Simulation summary

r²SCAN predicts that Cs₃PuO₄(OH)₂·3H₂O(111) surface (C2/c) (outermost layer H (out of OH), subsurface O (out of OH), H (out of OH), CsH, H, O (out of OH) and H, from the bulk band edges) has an electron affinity of 2.36 eV.
HSE06 gives the (10-11) surface of Ba3Y2WO9 (P-3m1) (ending in BaO over Y, from the bulk band edges) an ionization potential of 5.71 eV.
HSE06 gives TaPtAl(100) surface (F-43m) (outermost layer TaAl, subsurface Pt, from the bulk band edges) an ionization potential of 4.86 eV.
HSE06 gives the O self-interstitial in Y₃Ga₅O₁₂ (Ia-3d) a transition level above valence band (+1/0) of 1.04 eV, a transition level below conduction band (+1/0) of 4.30 eV, a transition level above valence band (0/-2) of 3.48 eV and a transition level below conduction band (0/-2) of 1.87 eV.
HSE06 gives interstitial H adjacent to a substitutional Ca impurity at the Ga site in β-Ga₂O₃ (C2/m) a net spin moment (charge +1) of 1 μB and a net spin moment (charge 0) of 0 μB.
r²SCAN gives K₂InCl₅·H₂O(100) surface (Pnma) (outermost layer Cl, subsurface O, from the bulk band edges) an electron affinity of 3.66 eV.
r²SCAN gives CaGe(001) surface (Cmcm) (outermost layer a half layer of CaGe, subsurface CaGe) a surface energy of 0.83 J/m².
r²SCAN predicts that SrGa₃(BO₃)₄(11-20) surface (R32) (outermost layer 4 O, subsurface 2 Ga) has a work function of 7.56 eV.
r²SCAN predicts that BaY₂S₃(10-10) surface (P-3m1) (outermost layer a half layer of BaS, subsurface YS) has an outer atoms move out from slab middle (S) of -0.15 Å and an outer atoms move out from slab middle (Ba) of 0.15 Å.
r²SCAN+rVV10 gives HgCdS₂(010) surface (Pna2₁) (outermost layer HgCdS₂, subsurface HgCdS₂, from the bulk band edges) an ionization potential of 5.88 eV.
r²SCAN gives NbO-type WN a nearest neighbours (W–N) of 2.05 Å.
HSE06 predicts that Ba(N₃)Cl(001) surface (P2₁/m) (outermost layer N, subsurface 2 N, from the bulk band edges) has an electron affinity of 1.45 eV.
r²SCAN gives Y₂CS(01-12) surface (R-3m) (outermost layer Y, subsurface CS) (remark: The ionisation energy lies outside the usual range, so it may be wrong) a theoretical gap at face of 0.12 eV.
r²SCAN+U gives Ca₂BiFeO₆(110) surface (C2/m) (outermost layer a half layer of Bi, subsurface O, from the bulk band edges) an electron affinity of 3.17 eV.
r²SCAN predicts that UCr₂Al₂₀(100) surface (Fd-3m) (outermost layer a half layer of Al, subsurface 2 Al) has a work function of 4.14 eV.
r²SCAN with HSE06 band edges predicts that a substitutional H impurity at the N site in alpha-Si₃N₄ (2a site at (0, 0, 0.29)) (remark: further charges may be stable) has a unpaired electrons (charge +2) of 0.00, a unpaired electrons (charge 0) of 0.00, a unpaired electrons (charge -1) of 1 and a unpaired electrons (charge -2) of 0.00.
r²SCAN with HSE06 band edges predicts that a substitutional Ca impurity at the K site in KSrCoH₆ (F-43m) (Δμ from equilibrium with the host's decomposition products) (remark: further charges may be stable) has a formation energy with Fermi level at valence band top (charge +1) of -3.77 eV.
r²SCAN predicts that Tb₃Si₂S₈I(110) surface (C2/c) (outermost layer I, subsurface Tb) (remark: 4f levels left out) has a filled surface states above valence top of 0.45 eV and a tensile surface stress averaged over directions of 0.2 N/m.
r²SCAN+rVV10 with HSE06 band edges gives a substitutional Sb impurity at the Sn site in HfSnS₃ (Pnma) (remark: further charges may be stable) a transition level above valence band (+1/-1) of 1.56 eV and a transition level below conduction band (+1/-1) of 0.11 eV.
r²SCAN predicts that the (0001) surface of L11 PtAg (R-3m) (ending in Pt over Ag) has a work function of 5.86 eV.
r²SCAN gives HfZr₅N₃(010) surface (Cmmm) (outermost layer Zr, subsurface Zr₂N₂ and Hf) an outer atoms move out from slab middle (Zr) of -0.17 Å.
r²SCAN gives a neutral Pt vacancy defect in NiPd₂Pt₂ (I4/mmm) (at the Pt-rich extreme) a defect formation energy of 1.66 eV.
r²SCAN predicts that Ba₂Cu₂ThS₅(001) surface (C2/m) (outermost layer S, subsurface Th and, on the other side, outermost layer Cu, subsurface BaS) has a mean surface energy of 0.68 J/m², a filled surface states above valence top of 0.51 eV and a mean tensile surface stress averaged over directions of -0.1 N/m.
r²SCAN predicts that a La vacancy defect adjacent to a substitutional N impurity at the O site in hexagonal La₂O₃ (remark: N_O–v_La(+4) may not be converged) has a transition level above valence band (+4/+2) of 0.83 eV.